amorphous InGaZnO4 cooled from the melt at 270 K/ps, O atom (bonded to 3 In; 2.94 Å from the defect) at an O vacancy (charge +2; the missing O was bonded to 1 In, 1 Ga and 1 Zn; nearest metals Zn at 2.0 Å, In at 2.3 Å, Ga at 2.5 Å, Zn at 3.1 Å and In at 3.3 Å) by DFT-r2SCAN (remark: not checked against measurements; a learned potential made the glass; without the cell's charged background, about 0.2 eV higher per unit of positive charge; with the core hole its sign may differ) -> O 1s XPS binding energy shift (initial-state approximation) referenced to the mean of all O sites in the defect-free film -0.27 eV, initial-state O 1s core-level shift (CLS) from the same atom's binding energy in the pristine structure 0.12 eV